First-principles data

crystal, symmetry, system, method, remark, result
c-boron phosphide, -, [110]–[001] shear strain: +4.5%, AM05, -, strain energy per atom 13.59 meV per atom; shear stress 8.226 GPa
Hg2ZnCdSTe3, Amm2, "under biaxial strain of -2.4% in the (001) plane, other dimensions fixed", r²SCAN, -, strain energy per atom 11.80 meV per atom; average in-plane stress (tensile positive) -2.674 GPa
CV2, P-3m1, +1.2% uniaxial strain parallel to [11-20], PET-MAD-S 1.6 (machine-learned potential), -, strain energy per atom 1.741 meV per atom; axial stress under uniaxial loading (tensile positive) 4.474 GPa
wurtzite beryllium oxide, -, -1% uniaxial strain parallel to [1-100], PBEsol, -, strain energy per atom 0.847 meV per atom; axial stress under uniaxial loading (tensile positive) -3.956 GPa
Rb4I3BrF4, Amm2, +1% uniaxial strain parallel to [001], r²SCAN, -, strain energy per atom 0.446 meV per atom; axial stress under uniaxial loading (tensile positive) 0.477 GPa
W, Im-3m, +2.25% uniaxial strain along [110], OFR2, doubtful, strain energy per atom 8.703 meV per atom
HfSeH2, R3m, "under biaxial strain of -2.25% in the (0001) plane, other dimensions fixed", MACE-MPA-0 (machine-learned potential), -, strain energy per atom 9.044 meV per atom; average in-plane stress (tensile positive) -5.545 GPa
MgCd2Se3, Cmc21, -1% biaxial strain in the (001) plane, PET-OMAD-S (machine-learned potential), -, strain energy per atom 1.353 meV per atom; average in-plane stress (tensile positive) -0.779 GPa
BiGaMg2O6, R3, under biaxial strain of -1.5% in the (10-10) plane, SevenNet-l3i5 (machine-learned potential), -, strain energy per atom 4.102 meV per atom; average in-plane stress (tensile positive) -3.878 GPa
ordered Cd0.25Zn0.75Se, P-4m2, "under biaxial strain of +1.5% in the (110) plane, other dimensions fixed", Stillinger-Weber (force field), -, strain energy per atom 4.609 meV per atom; average in-plane stress (tensile positive) 2.031 GPa
AlBP2, P3m1, +1.5% uniaxial strain along [1-100], MS1, -, strain energy per atom 2.110 meV per atom; axial stress under uniaxial loading (tensile positive) 2.836 GPa
In3Zn3Co3Zr2Hf, Imm2, "under biaxial strain of +1.5% in the (001) plane, other dimensions fixed", r²SCAN, -, strain energy per atom 6.264 meV per atom; average in-plane stress (tensile positive) 4.015 GPa
wolframite-type gallium tantalate, P2/c, -0.5% uniaxial strain parallel to [100], PBEsol, -, strain energy per atom 0.159 meV per atom; axial stress under uniaxial loading (tensile positive) -0.927 GPa
Ga2MnBaGe, P4/mmm, under biaxial strain of +1.2% in the (100) plane, MACE-MPA-0 (machine-learned potential), -, strain energy per atom 2.883 meV per atom; average in-plane stress (tensile positive) 1.677 GPa
CaHOF, R3m, under biaxial strain of +0.8% in the (0001) plane, r²SCAN, -, strain energy per atom 0.704 meV per atom; average in-plane stress (tensile positive) 1.023 GPa
Li2RbCsI4, Imm2, under biaxial strain of +2% in the (100) plane, MACE-MPA-0 (machine-learned potential), -, strain energy per atom 1.992 meV per atom; average in-plane stress (tensile positive) 0.364 GPa
Al2BPAs2, P3m1, under biaxial strain of +0.5% in the (0001) plane, r²SCAN, -, strain energy per atom 0.517 meV per atom; average in-plane stress (tensile positive) 0.885 GPa
WAlInO6, P-31c, under biaxial strain of +1% in the (0001) plane, PBEsol, -, strain energy per atom 2.492 meV per atom; average in-plane stress (tensile positive) 3.598 GPa
Pb5Sn3O12, P1, under biaxial strain of +1% in the (001) plane, PBEsol, -, strain energy per atom 1.549 meV per atom; average in-plane stress (tensile positive) 1.664 GPa
Cd2HgZnSe3S, Pmm2, +2.4% biaxial strain in the (001) plane, SCAN+rVV10, -, strain energy per atom 4.234 meV per atom; average in-plane stress (tensile positive) 1.076 GPa
BiTeF, P63mc, "under biaxial strain of +2% in the (0001) plane, other dimensions fixed", PBEsol, -, strain energy per atom 6.280 meV per atom; average in-plane stress (tensile positive) 1.804 GPa
cristobalite-type aluminium phosphate, I-4, under biaxial strain of -1% in the (001) plane, r²SCAN+rVV10, -, strain energy per atom 0.624 meV per atom; average in-plane stress (tensile positive) -0.311 GPa
tellurobismuthite (bismuth telluride), -, +3% uniaxial strain parallel to [11-20], rev-vdW-DF2, -, strain energy per atom 4.268 meV per atom; axial stress under uniaxial loading (tensile positive) 1.254 GPa
Ru4Ca2Sr2SiGe3, I4mm, under biaxial strain of +0.8% in the (001) plane, MACE-MPA-0 (machine-learned potential), -, strain energy per atom 1.275 meV per atom; average in-plane stress (tensile positive) 1.155 GPa
delafossite CuLaO2, R-3m, +2% uniaxial strain parallel to [11-20], PBEsol, -, strain energy per atom 2.482 meV per atom; axial stress under uniaxial loading (tensile positive) 2.361 GPa
TaIr5, Cmmm, -0.75% biaxial strain in the (001) plane, SevenNet-0 (machine-learned potential), -, strain energy per atom 1.485 meV per atom; average in-plane stress (tensile positive) -2.136 GPa
TlAgTe, Pnma, under biaxial strain of +0.8% in the (001) plane, r²SCAN+rVV10, -, strain energy per atom 0.317 meV per atom; average in-plane stress (tensile positive) 0.225 GPa
ZnNa2SiS2Se2, Fmm2, under biaxial strain of +1.2% in the (010) plane, WC, -, strain energy per atom 1.899 meV per atom; average in-plane stress (tensile positive) 1.073 GPa
ordered Ga0.5Al0.5N, P4/mmm, "under uniaxial strain of +3% in the [100] direction, other dimensions fixed", PET-MAD-S 1.6+D3(BJ) (machine-learned potential), -, strain energy per atom 13.32 meV per atom; axial stress under uniaxial loading (tensile positive) 15.85 GPa
ordered Cd0.6Hg0.4Se, I-4m2, -2% uniaxial strain parallel to [100], PBEsol, -, strain energy per atom 1.522 meV per atom; axial stress under uniaxial loading (tensile positive) -0.860 GPa
Al2In2NP3, Amm2, "under biaxial strain of -4.5% in the (001) plane, other dimensions fixed", r²SCAN, -, strain energy per atom 56.09 meV per atom; average in-plane stress (tensile positive) -10.96 GPa
BaAl2O4, Ama2, +2% biaxial strain in the (001) plane, AM05, -, strain energy per atom 6.530 meV per atom; average in-plane stress (tensile positive) 3.406 GPa